Ag2CdSnSeS3 in Pc, elements: metals
functional: HSE06
formation energy of the most stable exchange antisite pair: 0.26 eV

MoIr2 in Cmcm, elements: metals
functional: r2SCAN
formation energy of the most stable exchange antisite pair: 0.80 eV

La4AgTe3 in P2/c
functional: r2SCAN+rVV10
formation energy of the most stable exchange antisite pair: 0.04 eV

Y6Mg5Sn in Cmmm
functional: r2SCAN
formation energy of the most stable exchange antisite pair: -0.08 eV